Within r2SCAN+U, CuEuO<sub>6</sub>Se<sub>2</sub> (space group No. 15) is found to have a net magnetic moment of 0.60 μB/atom.

Within r²SCAN, AmO<sub>8</sub>Sr<sub>6</sub> (space group No. 225) is found to have a net magnetic moment of 0.33 μB/atom.

BiEuPb<sub>2</sub> (space group No. 123) was studied in r2SCAN+rVV10, where its net magnetic moment equals 0.00 μB/atom.

Within r²SCAN, F<sub>6</sub>IrLi<sub>2</sub> (space group No. 136) is found to have a net magnetic moment of 0.11 μB/atom.

Within r2SCAN+U+rVV10, Rb3Cu2MnBr8 (space group P-3m1) is found to have a net magnetic moment of 0.29 μB/atom.

CoIr<sub>3</sub>Rh<sub>12</sub> (space group No. 123) was studied in r²SCAN, where its net magnetic moment equals 0.00 μB/atom.

TaNi2Ru (space group I4/mmm) was studied in r²SCAN, where its net magnetic moment equals 0.29 μB/atom.

Within r2SCAN+rVV10, AgF<sub>12</sub>Ta<sub>2</sub> (space group No. 2) is found to have a net magnetic moment of 0.07 μB/atom.

Cr2Te4O11 (space group P21/c) was studied in r2SCAN+U, where its net magnetic moment equals 0.00 μB/atom.

Within r²SCAN, CeCuS<sub>4</sub>Sr (space group No. 11) is found to have a net magnetic moment of 0.02 μB/atom.

K<sub>3</sub>S<sub>6</sub>U<sub>2</sub>Y (space group No. 12) was studied in r2SCAN+rVV10, where its net magnetic moment equals 0.50 μB/atom.

Within r²SCAN, Mg3Zr2Ti2 (space group Cmmm) is found to have a net magnetic moment of 0.00 μB/atom.

Within r²SCAN, AgCrS<sub>4</sub>Zr (space group No. 3) is found to have a net magnetic moment of 0.00 μB/atom.

Ac<sub>3</sub>Ni<sub>2</sub>O<sub>9</sub>Sc (space group No. 164) was studied in r2SCAN+U, where its net magnetic moment equals 0.13 μB/atom.

Within r²SCAN, Sr3Cu2IrO9 (space group P-3m1) is found to have a net magnetic moment of 0.00 μB/atom.

Within r2SCAN+U, FeNbO<sub>8</sub>Sr<sub>4</sub> (space group No. 65) is found to have a net magnetic moment of 0.00 μB/atom.

Within r2SCAN+U+rVV10, Cl<sub>6</sub>CsLiMn (space group No. 149) is found to have a net magnetic moment of 0.33 μB/atom.

Al<sub>16</sub>Ru<sub>7</sub>Ti<sub>6</sub> (space group No. 225) was studied in r²SCAN, where its net magnetic moment equals 0.00 μB/atom.

Within r²SCAN, Au<sub>4</sub>MgPu<sub>3</sub> (space group No. 47) is found to have a net magnetic moment of 0.00 μB/atom.

La3Cr4AmO12 (space group Pm) was studied in r2SCAN+U, where its net magnetic moment equals 0.30 μB/atom.

CaMo<sub>3</sub>O<sub>13</sub>P<sub>3</sub> (space group No. 11) was studied in r2SCAN+U, where its net magnetic moment equals 0.15 μB/atom.

RbNaNpCl6 (space group P-31c) was studied in r2SCAN+U, where its net magnetic moment equals 0.33 μB/atom.

Within r²SCAN, C<sub>2</sub>Ga<sub>3</sub>Mn<sub>6</sub>N (space group No. 12) is found to have a net magnetic moment of 0.00 μB/atom.

KLiNp<sub>2</sub>Se<sub>4</sub> (space group No. 63) was studied in r2SCAN+rVV10, where its net magnetic moment equals 0.00 μB/atom.